Within HSE06, a substitutional gold impurity at the silicon site in α-quartz silica [P3221] (charge -2, spin 1/2, about C1 symmetry, nucleus: O with 2 Si at 1.61 to 1.62 Å, 3.49 Å from the atom with the most spin) is found to have an isotropic hyperfine interaction with the oxygen-17 nucleus of -3.69 MHz, a ¹⁷O anisotropic HFCC A_aniso (A∥ = A_iso + 2A_aniso) of -0.88 MHz, a nuclear quadrupole coupling constant of ¹⁷O of -5.44 MHz, a quadrupole asymmetry parameter of 0.19, a ∫(ρ↑ − ρ↓) dV over the atom's Voronoi cell of 0.012 electrons and a PAW-sphere p spin population of the atom of 0.003 electrons. Within PBEsol on HSE06 geometries, the complex formed by a substitutional carbon impurity at the aluminum site and a vacancy on the aluminum sublattice in corundum (alumina) (charge -1, spin 1/2, about C1 symmetry, nucleus: O with 3 Al at 1.77 to 1.86 Å, 3.14 Å from the atom with the most spin) is found to have an isotropic hyperfine interaction with the oxygen-17 nucleus of -5.59 MHz, a ¹⁷O anisotropic HFCC A_aniso (A∥ = A_iso + 2A_aniso) of -10.7 MHz, a nuclear quadrupole coupling constant of ¹⁷O of 1.51 MHz and a ∫(ρ↑ − ρ↓) dV over the atom's Voronoi cell of 0.070 electrons. Within r2SCAN on HSE06 geometries, interstitial H in rutile TiO2 [P42/mnm] (charge 0, spin 1/2, about C1 symmetry, nucleus: O with 3 Ti at 1.88 to 1.98 Å, 1.98 Å from the atom with the most spin) (remark: in a test radical the isotropic part was over 25% off the all-electron value) is found to have an isotropic hyperfine interaction with the oxygen-17 nucleus of 4.66 MHz and a ¹⁷O anisotropic HFCC A_aniso (A∥ = A_iso + 2A_aniso) of -2.72 MHz. Within r2SCAN on HSE06 geometries, a substitutional iron impurity at the hafnium site in monoclinic hafnium oxide [P21/c] (charge +1, spin 5/2, about C1 symmetry, nucleus: O with 3 Hf at 2.04 to 2.17 Å, 4.01 Å from the atom with the most spin) (remark: in a test radical the isotropic part was over 25% off the all-electron value) is found to have an isotropic hyperfine interaction with the oxygen-17 nucleus of -2.56 MHz and a ¹⁷O anisotropic HFCC A_aniso (A∥ = A_iso + 2A_aniso) of -2.18 MHz. The complex formed by a substitutional tungsten impurity at the indium site and a vacancy on the gallium sublattice in IGZO [P2/m] (Ga and Zn ordered in rows, charge +1, spin 1/2, on the In site with 6 O at a mean 2.19 Å, about C1 symmetry, nucleus: O with 2 Zn at 1.96 to 1.97 Å and 1 Ga at 2.15 Å, with the most spin) was studied in r2SCAN on HSE06 geometries (remark: not fully relaxed; in a test radical the isotropic part was over 25% off the all-electron value), where its isotropic hyperfine interaction with the oxygen-17 nucleus equals -92.5 MHz and its ¹⁷O anisotropic HFCC A_aniso (A∥ = A_iso + 2A_aniso) equals -113 MHz. Within r2SCAN on HSE06 geometries, nitrogen at an interstitial site in ordered Hf0.5Zr0.5O2 [Pc] (polar orthorhombic phase, Hf and Zr in alternate (001) planes, charge +2, spin 1/2, about C1 symmetry, nucleus: O with 1 N at 1.37 Å, 2 Hf at 2.25 to 2.27 Å and 1 Zr at 2.54 Å, 1.37 Å from the atom with the most spin) (remark: in a test radical the isotropic part was over 25% off the all-electron value) is found to have an isotropic hyperfine interaction with the oxygen-17 nucleus of -25.1 MHz and a ¹⁷O anisotropic HFCC A_aniso (A∥ = A_iso + 2A_aniso) of -20.2 MHz. Within r2SCAN on HSE06 geometries, N on O's site next to a vacancy of O in wurtzite ZnO [P63mc] (charge +2, spin 1/2, about Cs symmetry, nucleus: O with 4 Zn at 1.96 to 2.00 Å, 3.17 Å from the atom with the most spin, mean of 2 alike) (remark: in a test radical the isotropic part was over 25% off the all-electron value) is found to have an isotropic hyperfine interaction with the oxygen-17 nucleus of -12.9 MHz and a ¹⁷O anisotropic HFCC A_aniso (A∥ = A_iso + 2A_aniso) of -9.47 MHz. Within DD-PBE0 on HSE06 geometries, a substitutional tin impurity at the zirconium site in monoclinic zirconia [P21/c] (charge +1, spin 1/2, about C1 symmetry, nucleus: O with 1 Sn at 2.17 Å and 2 Zr at 2.22 to 2.27 Å, with the most spin) is found to have an isotropic hyperfine interaction with the oxygen-17 nucleus of -42.4 MHz, a ¹⁷O anisotropic HFCC A_aniso (A∥ = A_iso + 2A_aniso) of -117 MHz, a nuclear quadrupole coupling constant of ¹⁷O of -12.7 MHz and a ∫(ρ↑ − ρ↓) dV over the atom's Voronoi cell of 0.784 electrons. The complex formed by a substitutional nitrogen impurity at the oxygen site and hydrogen at an interstitial site in cubic indium oxide (charge +1, spin 1/2, about C1 symmetry, nucleus: O with 4 In at 2.15 to 2.23 Å, 2.82 Å from the atom with the most spin) was studied in PBEsol on HSE06 geometries (remark: this charge is never the stable one), where its isotropic hyperfine interaction with the oxygen-17 nucleus equals -9.25 MHz, its ¹⁷O anisotropic HFCC A_aniso (A∥ = A_iso + 2A_aniso) equals -11.7 MHz, its nuclear quadrupole coupling constant of ¹⁷O equals 0.74 MHz and its ∫(ρ↑ − ρ↓) dV over the atom's Voronoi cell equals 0.070 electrons. Within HSE06, the complex formed by oxygen at an interstitial site and oxygen at an interstitial site in 4H-silicon carbide (4H polytype, charge -1, spin 1/2, about C1 symmetry, nucleus: O with 1 C at 1.42 Å and 2 Si at 1.63 to 2.10 Å, part of the defect, 3.0 Å from the atom with the most spin) (remark: this charge is never the stable one) is found to have an isotropic hyperfine interaction with the oxygen-17 nucleus of 1.62 MHz, a ¹⁷O anisotropic HFCC A_aniso (A∥ = A_iso + 2A_aniso) of -0.40 MHz, a nuclear quadrupole coupling constant of ¹⁷O of -7.78 MHz, a quadrupole asymmetry parameter of 0.30 and a ∫(ρ↑ − ρ↓) dV over the atom's Voronoi cell of 0.000 electrons. Within DD-PBE0 on HSE06 geometries, a substitutional boron impurity at the silicon site in zircon-type hafnium silicate (charge +1, spin 1, about C2v symmetry, nucleus: O with 1 Si at 1.63 Å and 2 Hf at 2.07 to 2.39 Å, 2.82 Å from the atom with the most spin, mean of 2 alike) (remark: a lower, rearranged state exists) is found to have an isotropic hyperfine interaction with the oxygen-17 nucleus of -3.88 MHz, a ¹⁷O anisotropic HFCC A_aniso (A∥ = A_iso + 2A_aniso) of -2.30 MHz and a ∫(ρ↑ − ρ↓) dV over the atom's Voronoi cell of 0.035 electrons. A substitutional carbon impurity at the oxygen site in magnesium oxide (charge +3, spin 1/2, about Cs symmetry, nucleus: O with 1 C at 1.43 Å and 5 Mg at 2.11 to 2.41 Å, 1.43 Å from the atom with the most spin, mean of 2 alike) was studied in HSE06 (remark: this charge is never the stable one), where its isotropic hyperfine interaction with the oxygen-17 nucleus equals -14.7 MHz, its ¹⁷O anisotropic HFCC A_aniso (A∥ = A_iso + 2A_aniso) equals -18.1 MHz, its nuclear quadrupole coupling constant of ¹⁷O equals -8.28 MHz, its quadrupole asymmetry parameter equals 0.33, its ∫(ρ↑ − ρ↓) dV over the atom's Voronoi cell equals 0.099 electrons and its s contribution to the site's PAW-sphere spin magnetisation equals 0.002 electrons.